Computed values

r2SCAN predicts that SrFI (P4/nmm) has a density of 4.679 g/cm³, a mean distance to the nearest neighbour of 2.817 Å, a lattice constant a of 4.258 Å and a mean distance from the Sr site to its 4 nearest neighbours of 2.514 Å. As measured, it has a = 4.253, c = 8.833 Å (PbFCl type). HISS predicts that ordered CsAcSe0.5S1.5 (Pm) (remark: doubtful: it includes the strain energy of another functional's geometry) has an energy of mixing from CsAcS2 and CsAcSe2 in the R-3m structure of 3.687 meV/atom. GFN1-xTB (tight binding) gives ordered Sn0.125Si0.875 (Amm2) (uniaxially strained by +2.25% along [001]) a volume of 23 Å³ per atom. PET-OMAD-S (machine-learned potential) gives Ag2Rh3Sb (P-3m1) ((0001)-plane biaxial strain: -1.2%) a volume of 15 Å³ per atom. PBEsol predicts that PtTe2 (Pa-3) (remark: doubtful: the k-mesh, or the interpolation on it, may be too coarse) has a mean linear thermal expansion coefficient at 300 K of 9.301 10⁻⁶/K and a mean Grüneisen parameter at 300 K of 1.733. In the lab, PtTe2 (Cd(OH)2 type, P-3m1) shows a linear thermal expansion coefficient of 27 10⁻⁶/K (powder, along c, 293 to 864 K, high-temperature X-ray diffraction). HISS gives BaGa (R-3m) (-3% uniaxial strain along [11-20]) a calculated band gap of 0.0 eV. HISS predicts that Mg4Au (I4/mmm) has a density of states within about 0.2 eV of the Fermi level of 0.296 states/eV per atom. HSE12 gives Ni2MgAsP (Fmm2) a calculated band gap of 0.0 eV. PBEsol+DMFT gives SbCrF6 (R-3) a largest lasting moment of a d shell in the paramagnet of 2.950 μB and a largest instantaneous moment of a d shell of 3.035 μB. PBEsol gives CoCu2In (P4/mmm) (remark: without LO-TO splitting) a top optical phonon of 249 cm⁻¹. r2SCAN+SOC predicts that CuZrY4 (P4/mmm) has a volume of 27 Å³ per atom. r2SCAN+rVV10 gives CsCoO2 (P4/nmm) (remark: not the ground state; doubtful: it relaxed to a cell whose proportions differ from the given one's by over 8%) a mean electron mass of 4.16 electron masses. PBEsol predicts that AuMgCsSe2 (P2/c) (remark: doubtful: it relaxed to a cell whose proportions differ from the given one's by over 8%) has a bulk modulus of 22 GPa. r2SCAN predicts that ordered Sc0.4In0.4Ga0.2N (R3m) has a calculated band gap of 2.2 eV. r2SCAN+SOC predicts that GaHg2AgS4 (I-42m) ((001)-plane biaxial strain: +2%) has a volume of 24 Å³ per atom. r2SCAN+SOC gives TiYGe (P4/nmm) a calculated band gap of 0.0 eV. PBEsol gives Pd3Ir (I4/mmm) a calculated band gap of 0.0 eV. r2SCAN predicts that Pd2W (Immm) ((001)-plane biaxial strain: +3%, cell clamped out of plane) (remark: without LO-TO splitting) has a top optical phonon of 208 cm⁻¹. RS-DDH predicts that TlK2Cl3 (Immm) has a calculated smallest direct gap of 6.368 eV. HSE06+D3 gives InScS3 (P2_1/m) (uniaxially strained by +0.75% along [010]) a calculated band gap of 2.8 eV. HSE06 predicts that ordered CuIn0.5Ga0.5SeTe (C2) has a calculated band gap of 1.0 eV. HSE06 gives B3NP2 (Imm2) (uniaxially strained by -3% along [010]) a calculated smallest direct gap of 2.113 eV. PBEsol gives RuWNbTa (P4mm) a bulk modulus of 261 GPa. HSE06 predicts that MgNb2Rh3 (P4/mmm) (remark: without LO-TO splitting) has a top optical phonon of 301 cm⁻¹.